At the ωB97X-D3(BJ) level, gaseous GaMe2(iPr-amd)⁺ (doublet, cation of: (N,N'-diisopropylacetamidinato)dimethylgallium) shows a charge on the Ga atom from Hirshfeld population analysis (HPA) of 0.50 e, a Hirshfeld partial charge on each Me ligand of -0.11 e, a Hirshfeld charge of the N,N'-diisopropylacetamidinate ligand of 0.72 e, a Hirshfeld atomic spin population of gallium of 0.01, a Hirshfeld spin density on each methyl ligand of 0 and a Hirshfeld spin population on the N,N'-diisopropylacetamidinato ligand of 0.99.